DFT results

C dangling bond (backed by three Si, a C adatom over a second-layer C) with added Cl near the interface of SiO2 on the polar faces of 4H-SiC, 0.4 Å into the amorphous SiO2 from interface 1, the Si face, (0001), of 4H-SiC against SiO2 | DFT-HSE06 (remark: one site in one model) | net spin moment (charge state +1) 1 μB | length of the Cl atom's shortest bond, to C (charge state +1) 1.719 Å | intrinsic atomic orbital (IAO) charge of the Cl atom (charge state +1) 0.17 e | largest Hirshfeld spin of one atom, on C (charge state +1) 0.28 μB
N dangling bond (backed by two Si) with S in place of the N near the interface of SiO2 on Si3N4, 4.4 Å into the amorphous Si3N4 from interface 1 | DFT-HSE06 (remark: one site in one model) | net spin moment (charge state +2) 0.00 μB | length of the S atom's shortest bond, to N (charge state +2) 1.868 Å | intrinsic atomic orbital (IAO) charge of the S atom (charge state +2) -0.07 e
Hf-site Al near the a-HfO2/a-Al2O3 interface, 1.1 Å into the amorphous HfO2 from interface 2, at a site bonded to 6 O | DFT-HSE06 (remark: one site in one model) | net spin moment (charge state +1) 0.00 μB | length of the Al atom's shortest bond, to O (charge state +1) 1.784 Å | intrinsic atomic orbital (IAO) charge of the Al atom (charge state +1) 1.22 e
Hf-site Sc near the a-HfO2/a-SiO2 interface, 0.0 Å into the amorphous HfO2 from interface 2, at a site bonded to 7 O | DFT-HSE06 (remark: one site in one model) | net spin moment (charge state 0) 1 μB | length of the Sc atom's shortest bond, to O (charge state 0) 2.019 Å | intrinsic atomic orbital (IAO) charge of the Sc atom (charge state 0) 1.47 e | largest Hirshfeld spin of one atom, on O (charge state 0) 0.46 μB
interstitial sodium near the Si(001)/SiO2 interface (model 2), 0.3 Å into the amorphous SiO2 from interface 1, bonded to 5 O at charge +1 | DFT-HSE06 (remark: one site in one model) | net spin moment (charge state +1) 0.00 μB | length of the Na atom's shortest bond, to O (charge state +1) 2.405 Å | intrinsic atomic orbital (IAO) charge of the Na atom (charge state +1) 0.82 e
Hf-site Ga near the a-HfO2/a-InGa3Zn2O8 interface, 0.5 Å into the amorphous HfO2 from interface 1, at a site bonded to 6 O | DFT-HSE06 (remark: one site in one model) | net spin moment (charge state 0) 1 μB | length of the Ga atom's shortest bond, to O (charge state 0) 1.825 Å | intrinsic atomic orbital (IAO) charge of the Ga atom (charge state 0) 1.10 e | largest Hirshfeld spin of one atom, on O (charge state 0) 0.78 μB